Computed values

| Crystal | Space group | Case | Theory | Remark | Result | experiment |
|---|---|---|---|---|---|---|
| ZnTe | P6_422 | Nb substituting for Zn, 1-in-12 replacement | HSE | - | computed max. energy gap near E_F 1.076 eV; computed energy separation between the highest filled and lowest empty states 1.076 eV; total magnetization of the cell 3 Bohr magnetons; max. atomic spin moment m_s 2.134 Bohr magnetons | undoped ZnTe (F-43m): band gap 2.3 eV (300 K) |
| hexagonal CrSi2 | - | Nb substituting for Si, 1-in-18 replacement | GGA-PBEsol | - | substitution energy 2.43 eV | - |
| ilmenite-type CuVO3 | R-3 | Bi substituting for vanadium, 1-in-8 replacement | TASK | - | total magnetization of the cell 2 Bohr magnetons; max. atomic spin moment m_s 0.380 Bohr magnetons | - |
| Ti2RuAl3 | P6_3/mmc | - | MACE-MPA-0 (machine-learned potential) | - | cell volume per atom 15.6 Å^3/atom | - |
| CaMgIn | P4/nmm | (001) surface plane, 16.4-Å-thick slab | WC | doubtful | density of electronic states g(E) within roughly 0.2 eV on either side of the Fermi level 0.605 states/eV per atom | - |
| PbSnSSe | Cm | (010) surface plane, 8.5-Å-thick slab | GGA-PBEsol | - | surface energy 0.34 J m-2 | - |
| stannite-type Cu2HgGeS4 | - | Pd substituting for Hg, 1-in-4 replacement | r²SCAN | - | cell parameter a 5.492 Å; lattice constant c 10.38 Å; average distance from the impurity site to the 4 nearest atoms 2.404 Å; relative change in volume per atom -1.600 % | - |
| SrZrPI | R3m | (11-20) surface, 8.1 Å film | HSE | doubtful: this k-mesh is coarse for a metal | ionization energy 2.35 eV | - |